DFT results

crystal & space group & theory & atomisation energy per atom calculated with diffusion QMC [eV per atom] \\
\hline
NaSbP2S6 & P21 & diffusion Monte Carlo on cohesion (with LDA's fixed nodes) & 3.32 \\
Mg$_5$Se$_4$S & R$\bar{3}$m, no. 166 & diffusion Monte Carlo on cohesion (with LDA's fixed nodes) & 3.62 \\